First-principles data

When trigonal Cd3HgS2Te2 (space group P3m1) (+2% [0001] uniaxial strain, lateral dimensions fixed) is calculated with N12, the ΔE vs. the undeformed cell is 2.320 meV/atom and the stress along the uniaxial loading direction (positive for tension) is 1.535 GPa. We ran hybrid DFT (HSE06) on monoclinic SnSi4Ge2C (space group Pm) (biaxially strained by +1% in the (001) plane) and found that its softest optical mode frequency at q = 0 (negative if unstable) is 55.18 cm⁻¹. When tetragonal CdTi2Mo (space group P4/mmm) is calculated with DFT (PBEsol), the electrical resistivity at 300 K is 34 μΩ cm. We ran DFT (PBEsol) on orthorhombic InAl4As3Bi2 (space group Imm2) (at the lattice parameters of InAl4As3Sb2) and found that its calculated energy gap is 0.3 eV. When CaMgAgY (space group F-43m) (+3.6% uniaxial strain along [110]) is calculated with DFT (PBEsol), the softest optical mode frequency at q = 0 (negative if unstable) is 57.68 cm⁻¹. When tetragonal Ti8Pd (space group I4/mmm) is calculated with EAM (force field) (remark: doubtful: it relaxed to a cell whose proportions differ from the given one's by over 8%), the softest optical mode frequency at q = 0 (negative if unstable) is 26.78 cm⁻¹. We ran HISS on orthorhombic CoMo3 (space group Immm) and found that its calculated energy gap is 0.0 eV. When monoclinic TiHf2NbC2 (space group Pm) is calculated with MACE-MPA-0 (machine-learned potential) (remark: without LO-TO splitting), the highest phonon wavenumber at q = 0 (without LO–TO splitting) is 547 cm⁻¹. We ran DFT (PBEsol) on LaYCuGe (space group Amm2) and found that its D(E) averaged from about 0.2 eV below to about 0.2 eV above EF is 0.950 states/eV per atom, its average Fermi velocity is 2.454 10⁵ m/s, its modulus of rigidity (Hill average) is 30.86 GPa, its Hill-averaged Young's modulus is 80.01 GPa, its unscreened plasma energy averaged over polarisation directions is 2.939 eV and its ⟨ρλ⟩ (orientational average) is 15.24 10⁻¹⁶ Ω m². When rhombohedral Mo4SnPb3O16 (space group R3) is calculated with DFT (r2SCAN), the volume is 16 Å³ per atom. We ran DFT (r2SCAN) on orthorhombic Mg3HfZr2Ir3In3 (space group Imm2) and found that its max. Γ phonon freq. (computed cell) is 312.9 cm⁻¹ and its E_mix (ref. MgZrIrIn and MgHfIrIn, both F-43m) is -0.438 meV/atom. When tetragonal LiAgGa2Te4 (space group I-42m) is calculated with DFT (PBEsol), the incompressibility is 39 GPa.